amorphous SiO2 with 4.1 OH per nm², reaction O-[C3H9Si]* + Ru(acac)3 → O-Ru(acac)2* + [C3H9Si]acac (Ru(acac)3 = tris(acetylacetonato)ruthenium) at a full inhibitor layer of (dimethylamino)trimethylsilane (bound by SiMe3(NMe2) + H* → SiC3H9* + C2H7N; 2.8 per nm²), 1.45 nm² cell by optB88-vdW//r²SCAN+rVV10 (remark: not checked against measurements; crowded by its periodic images; from a constrained structure, not a true saddle; one patch of a glass that a learned potential made; the slab has a lower form) → energy barrier with respect to the adsorbed state 4.11 eV
H-terminated Si(100)-(2×1) (one H per dimer atom), etch step (*Si)2(*SiH)SnH + HCl(g) → (*Si)2SnHCl + *SiH2 (HCl breaking the Sn-Si dimer bond; Sn in place of the reacting Si atom), 1.18 nm² cell by RPBE//r²SCAN+rVV10 (remark: r2SCAN+rVV10 missed its lab check on barriers) → reaction barrier measured from the adsorbed initial state 1.34 eV, transition-state energy relative to the separated reactants 1.41 eV, reverse activation energy 1.59 eV, overall Ea (max. rise from any state to a later state) 1.41 eV
amorphous Si3N4 with 4.3 NH2 and 4.3 NH per nm², carrying the product of Ru(chd)(CO)3 → Ru(chd)(CO)2* + CO, reaction Ru(chd)(CO)2* + H2 → Ru(chd)(CO)2(H2) (which leaves the surface), 1.16 nm² cell by rev-vdW-DF2//r²SCAN+rVV10 (remark: not checked against measurements; its edge-sharing tetrahedra may be unusually reactive; one patch of a glass that a learned potential made; the slab has a lower form) → energy barrier with respect to the adsorbed state 0.86 eV, transition-state energy relative to the separated reactants 0.68 eV, ΔE_rxn (separated reactants → adsorbed products) 0.16 eV, overall reaction energy, separated reactants to separated products 0.74 eV, desorption energy E_des of the gas-phase product 0.58 eV
Si0.5Ge0.5(100)-(2×1), with one Cl on each dimer atom, etch step Cl2(g) → Cl (near the surface, with no covalent bond to it) + Cl (on a further Si), with none of the surface's bonds parted (the first reaction of Cl2 near the Si-Si back bond of (*Si)SiCl3; once the site has reacted with 2 Cl2), 1.22 nm² cell by HSE06-D3(BJ)//r²SCAN+rVV10 (remark: r2SCAN+rVV10 missed its lab check on barriers; a higher saddle may lie on the way; a lower path may exist; another bond may react more easily; includes the strain of a crowded layer; one random arrangement of the alloy) → reaction barrier with respect to the adsorbed reactant 1.36 eV, transition-state energy relative to the separated reactants 1.13 eV, reverse activation energy 0.12 eV, effective barrier, defined as the largest rise from any state to a later state 1.36 eV